Simulation summary

Q: What does DFT (r2SCAN) give for an H-decorated V_Si near the Si3N4/Si(001) interface (3.8 Å into the Si from interface 1) (remark: one site in one model; the defect moves or rebonds away from this site; includes a wider rearrangement of the stack; its rebonding leaves an atom further out short of a bond; the passivant doesn't stay bonded at the defect; not checked against measurements)?
A: The binding energy relative to interstitial H at a depth of 8.5 Å in the Si (positive if bound) with the Fermi level at Si midgap is 1.60 eV.